DFT results

* GeSn₂N₄ (Pm, no. 6): DFT-PBE cell volume per atom 15 Å3/atom